Simulation summary

Crystal, Symmetry, System, Method, Result
In2V4NbSc, P4/mmm, -, r2SCAN, total magnetic moment per atom 0.00 μB/atom
AlCdSrF7, Pccn, -, r2SCAN, total magnetic moment per atom 0.00 μB/atom
CoMgC, P4/nmm, -, PBEsol, total magnetic moment per atom 0.00 μB/atom
Ti5B8C, R-3m, -, r2SCAN, incompressibility 259 GPa
PbGeTe2, R3m, spin-unpolarized, r²SCAN+rVV10, incompressibility 35 GPa
CrScSr2AsO3 (001) surface, P4/nmm, -, r2SCAN, workfunction 2.81 eV
CoNi6Ga, P-6m2, -, PBEsol, total magnetic moment per atom 0.52 μB/atom
Fe3Mn (110) surface, Pm-3m, -, r2SCAN, specific surface energy 2.45 J/m²
Al8Co2Fe3 (100) surface, I-43m, -, r2SCAN, specific surface energy 1.59 J/m²
AgCu2Mg, P4mm, -, r2SCAN, ΔHf -0.08 eV per atom
Co3Sc3Ge2As, P-62m, -, PBEsol, density ρ 6.70 g/cc; D(EF) 0.56 per eV per atom
K6RbCs2P3 (0001) surface, P-3m1, -, r2SCAN, specific surface energy 0.10 J/m²